First-principles data

Task: estimate the GW (G0W0 from r2SCAN) result for InMg₂LiTe₄ (I-42m) (start: r²SCAN).
Answer: computed VBM–CBM gap 3.27 eV